Simulation summary

Crystal  Space group  Case  Functional  Remark  Result
Ni4GeSi3  R3, rhombohedral  +1% (0001) biaxial strain  LDA (VWN)  -  density of states within about 0.2 eV of the Fermi energy 0.342 states/eV per atom
Al2Ti  Immm, orthorhombic  using the Al2Cu cell parameters  r2SCAN  -  density of states within about 0.2 eV of the Fermi energy 1.070 states/eV per atom; avg. Fermi velocity vF 2.959 10⁵ m/s
NiRuAl2  P4/mmm, tetragonal  -  r2SCAN  -  density of states within about 0.2 eV of the Fermi energy 0.325 states/eV per atom; avg. Fermi velocity vF 5.599 10⁵ m/s
cubic CoZrF6  -  -  r2SCAN+rVV10  -  density of states within about 0.2 eV of the Fermi energy 0.960 states/eV per atom; spin polarisation near the Fermi level -100 %; highest spin magnetic moment among all atomic sites 2.635 μ_B
CrTaS4  Cmmm, orthorhombic  ε = +1.5% along [010], all other strain components zero  PBEsol  -  density of states within about 0.2 eV of the Fermi energy 0.404 states/eV per atom; spin polarisation near the Fermi level 46.09 %; highest spin magnetic moment among all atomic sites 2.439 μ_B; E_strained − E_unstrained 2.406 meV per atom; uniaxial stress σ (positive in tension) 2.895 GPa
Ag  C2/m  +2.4% biaxial strain in the (001) plane, other dimensions held  PBE  -  density of states within about 0.2 eV of the Fermi energy 0.284 states/eV per atom; avg. Fermi velocity vF 13.71 10⁵ m/s; E_strained − E_unstrained 9.715 meV per atom; ⟨σ∥⟩ (tension positive) 3.976 GPa
W2MoCrN4  P-3m1, trigonal  -  r2SCAN+rVV10  doubtful: the average over energy may be far from the value at the Fermi level itself, and can even change the other way  density of states within about 0.2 eV of the Fermi energy 0.436 states/eV per atom
TaP  P-6m2, hexagonal  biaxially strained by +2.4% in the (0001) plane, cell otherwise fixed  r2SCAN  -  density of states within about 0.2 eV of the Fermi energy 0.154 states/eV per atom; avg. Fermi velocity vF 4.202 10⁵ m/s; E_strained − E_unstrained 23.23 meV per atom; ⟨σ∥⟩ (tension positive) 9.420 GPa
PtNiCu2  C2/m  -  LDA (VWN)  -  density of states within about 0.2 eV of the Fermi energy 0.605 states/eV per atom; avg. Fermi velocity vF 4.604 10⁵ m/s
hexagonal close-packed Lu  -  -  r2SCAN+SOC  -  density of states within about 0.2 eV of the Fermi energy 1.682 states/eV per atom
PbGe  P63mc  on the lattice of SnGe  r2SCAN  -  density of states within about 0.2 eV of the Fermi energy 0.080 states/eV per atom
antiperovskite La3AlC  -  -  PBEsol+SOC  -  density of states within about 0.2 eV of the Fermi energy 0.782 states/eV per atom